First-principles data

Sr4MgS5 in I4/mmm; PET-OMat-S (machine-learned potential); elastic stiffness constant C44: 27.82 GPa; polycrystalline Poisson's ratio ν (Hill average): 0.229; speed of sound (longitudinal, polycrystalline): 5.255 km/s; S-wave velocity of the polycrystalline material: 3.117 km/s; Debye temperature Θ_D from the average sound velocity: 346.1 K
Pt₅Cu in No. 189; EAM (force field); elastic stiffness constant C44: 46.29 GPa; polycrystalline Poisson's ratio ν (Hill average): 0.384; speed of sound (longitudinal, polycrystalline): 4.083 km/s; S-wave velocity of the polycrystalline material: 1.771 km/s; Debye temperature Θ_D from the average sound velocity: 244.6 K
AgIn₄I₅ in No. 166; HSE06; elastic stiffness constant C44: 8.53 GPa
Cu₃NbSe₃Te in No. 160; PET-OMat-S+D3(BJ) (machine-learned potential); elastic stiffness constant C44: 30.31 GPa; polycrystalline Poisson's ratio ν (Hill average): 0.249; speed of sound (longitudinal, polycrystalline): 3.512 km/s; S-wave velocity of the polycrystalline material: 2.030 km/s; Debye temperature Θ_D from the average sound velocity: 239.1 K
Lu₂C in No. 164, fixed Sc₂C cell; PET-OMat-S (machine-learned potential); elastic stiffness constant C44: 12.57 GPa; polycrystalline Poisson's ratio ν (Hill average): 0.364
Mg2Zr2Sc in I4/mmm; SevenNet-0 (machine-learned potential) (remark: doubtful: it relaxed to a cell whose proportions differ from the given one's by over 8%); elastic stiffness constant C44: 19.53 GPa; polycrystalline Poisson's ratio ν (Hill average): 0.424; speed of sound (longitudinal, polycrystalline): 4.526 km/s; S-wave velocity of the polycrystalline material: 1.645 km/s; Debye temperature Θ_D from the average sound velocity: 195.3 K
MoPt5Cu4 in P4/mmm; SevenNet-0 (machine-learned potential); elastic stiffness constant C44: 68.84 GPa; polycrystalline Poisson's ratio ν (Hill average): 0.381; speed of sound (longitudinal, polycrystalline): 4.302 km/s; S-wave velocity of the polycrystalline material: 1.885 km/s; Debye temperature Θ_D from the average sound velocity: 261.1 K
TiMnIrPd in P42/mmc; PET-OMat-S (machine-learned potential); elastic stiffness constant C44: 106.0 GPa; polycrystalline Poisson's ratio ν (Hill average): 0.272; speed of sound (longitudinal, polycrystalline): 4.751 km/s; S-wave velocity of the polycrystalline material: 2.658 km/s; Debye temperature Θ_D from the average sound velocity: 361.5 K
Fe₇InAl₄ in No. 164; MACE-MPA-0 (machine-learned potential); elastic stiffness constant C44: 60.78 GPa; polycrystalline Poisson's ratio ν (Hill average): 0.298; speed of sound (longitudinal, polycrystalline): 6.023 km/s; S-wave velocity of the polycrystalline material: 3.231 km/s; Debye temperature Θ_D from the average sound velocity: 456.6 K
Li2PtIn in F-43m; r²SCAN; elastic stiffness constant C44: 47.42 GPa; polycrystalline Poisson's ratio ν (Hill average): 0.357
Zr₅Zn₂C₃ in No. 166; PET-MAD-S 1.6 (machine-learned potential); elastic stiffness constant C44: 46.11 GPa; polycrystalline Poisson's ratio ν (Hill average): 0.262; speed of sound (longitudinal, polycrystalline): 5.847 km/s; S-wave velocity of the polycrystalline material: 3.321 km/s; Debye temperature Θ_D from the average sound velocity: 435.3 K
Co₂Cu in No. 164; EAM (force field); elastic stiffness constant C44: 51.00 GPa; polycrystalline Poisson's ratio ν (Hill average): 0.322; speed of sound (longitudinal, polycrystalline): 5.124 km/s; S-wave velocity of the polycrystalline material: 2.624 km/s; Debye temperature Θ_D from the average sound velocity: 389.4 K
B₄P₂AsSb in No. 156; GFN1-xTB (tight binding); elastic stiffness constant C44: 91.48 GPa; polycrystalline Poisson's ratio ν (Hill average): 0.192; estimated Vickers hardness (empirical correlation): 17.71 GPa; speed of sound (longitudinal, polycrystalline): 8.095 km/s; S-wave velocity of the polycrystalline material: 4.998 km/s; Debye temperature Θ_D from the average sound velocity: 692.0 K
Ag₂TiCl₆ in No. 148, fixed Ag₂ZrCl₆ cell; PET-MAD-S 1.6+D3(BJ) (machine-learned potential); elastic stiffness constant C44: 6.49 GPa; polycrystalline Poisson's ratio ν (Hill average): 0.275
TaCr₃Al₂C₂ in No. 156; SevenNet-l3i5 (machine-learned potential); elastic stiffness constant C44: 66.73 GPa; polycrystalline Poisson's ratio ν (Hill average): 0.326; speed of sound (longitudinal, polycrystalline): 6.032 km/s; S-wave velocity of the polycrystalline material: 3.065 km/s; Debye temperature Θ_D from the average sound velocity: 444.9 K
Mn4NiIr3 in I4/mmm; MACE-MPA-0 (machine-learned potential); elastic stiffness constant C44: 146.1 GPa; polycrystalline Poisson's ratio ν (Hill average): 0.339; speed of sound (longitudinal, polycrystalline): 4.904 km/s; S-wave velocity of the polycrystalline material: 2.421 km/s; Debye temperature Θ_D from the average sound velocity: 338.0 K
NbCr₃C₄ in No. 221; PBEsol; elastic stiffness constant C44: 107.5 GPa; maximum local spin moment: 1.303 μB; magnetocrystalline anisotropy energy (positive for an easy axis): 0.000 meV per atom; uniaxial magnetocrystalline anisotropy constant K_u (positive for easy axis): 0.000 MJ/m³; atomic orbital magnetic moment (most magnetic element): -0.016 μB; polycrystalline Poisson's ratio ν (Hill average): 0.257
ordered Ba₀.₅Sr₀.₅SeO₄ in No. 164, fixed BaSrS₂O₈ cell; SevenNet-0 (machine-learned potential); elastic stiffness constant C44: 24.54 GPa; polycrystalline Poisson's ratio ν (Hill average): 0.397; speed of sound (longitudinal, polycrystalline): 4.749 km/s; S-wave velocity of the polycrystalline material: 1.963 km/s; Debye temperature Θ_D from the average sound velocity: 254.7 K
TaW₄MoN₆ in No. 156; PET-MAD-S 1.6 (machine-learned potential); elastic stiffness constant C44: 44.39 GPa; polycrystalline Poisson's ratio ν (Hill average): 0.371; speed of sound (longitudinal, polycrystalline): 5.539 km/s; S-wave velocity of the polycrystalline material: 2.509 km/s; Debye temperature Θ_D from the average sound velocity: 367.4 K
LiYbCu₂P₂ in No. 164; r²SCAN; elastic stiffness constant C44: 50.24 GPa; polycrystalline Poisson's ratio ν (Hill average): 0.239; speed of sound (longitudinal, polycrystalline): 4.961 km/s; S-wave velocity of the polycrystalline material: 2.905 km/s; Debye temperature Θ_D from the average sound velocity: 391.1 K
BaNiPb₃ in No. 107, fixed BaPdPb₃ cell; PET-OMat-S (machine-learned potential); elastic stiffness constant C44: 13.19 GPa; polycrystalline Poisson's ratio ν (Hill average): 0.304; speed of sound (longitudinal, polycrystalline): 2.497 km/s; S-wave velocity of the polycrystalline material: 1.326 km/s; Debye temperature Θ_D from the average sound velocity: 140.4 K
Co₂AsO₆ in No. 162; PET-OMat-S (machine-learned potential); elastic stiffness constant C44: 132.8 GPa; polycrystalline Poisson's ratio ν (Hill average): 0.269; speed of sound (longitudinal, polycrystalline): 7.713 km/s; S-wave velocity of the polycrystalline material: 4.335 km/s; Debye temperature Θ_D from the average sound velocity: 693.5 K
ordered Mg₀.₂₅Zn₀.₇₅Se₀.₂₅Te₀.₇₅ in No. 156, fixed MgCd₃SeTe₃ cell; PET-MAD-S 1.6 (machine-learned potential); elastic stiffness constant C44: 15.89 GPa; polycrystalline Poisson's ratio ν (Hill average): 0.195; speed of sound (longitudinal, polycrystalline): 3.210 km/s; S-wave velocity of the polycrystalline material: 1.976 km/s; Debye temperature Θ_D from the average sound velocity: 201.8 K
LaInSe₂ in No. 160; PET-OMAD-S (machine-learned potential); elastic stiffness constant C44: 16.51 GPa; polycrystalline Poisson's ratio ν (Hill average): 0.370; speed of sound (longitudinal, polycrystalline): 2.995 km/s; S-wave velocity of the polycrystalline material: 1.358 km/s; Debye temperature Θ_D from the average sound velocity: 146.3 K
Zr6RuCd2 in P-62m; SevenNet-l3i5 (machine-learned potential); elastic stiffness constant C44: 20.12 GPa; polycrystalline Poisson's ratio ν (Hill average): 0.437; speed of sound (longitudinal, polycrystalline): 3.529 km/s; S-wave velocity of the polycrystalline material: 1.178 km/s; Debye temperature Θ_D from the average sound velocity: 142.6 K
SrZnBiSb in No. 139; PET-OMat-S (machine-learned potential); elastic stiffness constant C44: 19.43 GPa; polycrystalline Poisson's ratio ν (Hill average): 0.282; speed of sound (longitudinal, polycrystalline): 3.037 km/s; S-wave velocity of the polycrystalline material: 1.673 km/s; Debye temperature Θ_D from the average sound velocity: 180.2 K
BaNiSnGe2 in I4mm; SevenNet-l3i5 (machine-learned potential); elastic stiffness constant C44: 22.06 GPa; polycrystalline Poisson's ratio ν (Hill average): 0.346; speed of sound (longitudinal, polycrystalline): 3.626 km/s; S-wave velocity of the polycrystalline material: 1.758 km/s; Debye temperature Θ_D from the average sound velocity: 207.6 K
ordered Cd₀.₅Zn₀.₅Se in No. 123; PET-OMAD-S (machine-learned potential); elastic stiffness constant C44: 26.96 GPa; polycrystalline Poisson's ratio ν (Hill average): 0.296; speed of sound (longitudinal, polycrystalline): 4.078 km/s; S-wave velocity of the polycrystalline material: 2.195 km/s; Debye temperature Θ_D from the average sound velocity: 266.5 K
AlMoCo₁₀ in No. 148; SevenNet-l3i5 (machine-learned potential); elastic stiffness constant C44: 57.55 GPa; polycrystalline Poisson's ratio ν (Hill average): 0.351; speed of sound (longitudinal, polycrystalline): 5.807 km/s; S-wave velocity of the polycrystalline material: 2.779 km/s; Debye temperature Θ_D from the average sound velocity: 414.2 K
LiYPo₂ in No. 166; PET-MAD-S 1.6 (machine-learned potential); elastic stiffness constant C44: 10.00 GPa; polycrystalline Poisson's ratio ν (Hill average): 0.284; speed of sound (longitudinal, polycrystalline): 2.807 km/s; S-wave velocity of the polycrystalline material: 1.540 km/s; Debye temperature Θ_D from the average sound velocity: 163.4 K
Fe2PdNi9 in P4/mmm; EAM (force field); elastic stiffness constant C44: 107.5 GPa; polycrystalline Poisson's ratio ν (Hill average): 0.316; speed of sound (longitudinal, polycrystalline): 5.232 km/s; S-wave velocity of the polycrystalline material: 2.716 km/s; Debye temperature Θ_D from the average sound velocity: 402.2 K
Sr₂SiO₄ in No. 139; MACE-MPA-0+D3(BJ) (machine-learned potential); elastic stiffness constant C44: 78.58 GPa; polycrystalline Poisson's ratio ν (Hill average): 0.242; speed of sound (longitudinal, polycrystalline): 6.963 km/s; S-wave velocity of the polycrystalline material: 4.064 km/s; Debye temperature Θ_D from the average sound velocity: 585.0 K